## α-cristobalite SiO2(101) with 4.9 single silanols per nm², O atom (in a molecule with no bond to the surface; bonded to C; accepting 2 H bonds from O) of intact adsorbed benzaldehyde, coverage 0.61 per nm²
PBEsol ΔSCF on r²SCAN+rVV10 geometries results
remark: its lab check passed, but had no case like this
core-level O 1s binding energy (from the vacuum level of the adsorbate-free surface, calibrated to one measured line): 538.02 eV
core-level O 1s binding-energy shift (relative to the substrate's own line): 0.08 eV

## bare a-InGaZnO4, surface Zn atom (bonded to 3 O, and to O of the adsorbate; 1.6 Å below the adsorbate-free surface's top heavy atom) beside reacted HCOOH (split into CHO2 (on In and Zn) and H (on O)), coverage 0.86 per nm²
HSE06 ΔSCF on r²SCAN+rVV10 geometries results
remark: its lab check passed, but had no case like this; one small patch, and a learned potential made the glass; its calibration, in a metal, may not carry over; other products may be lower
core-level Zn 2p3/2 binding energy (from the vacuum level of the adsorbate-free surface, calibrated to one measured line): 1027.80 eV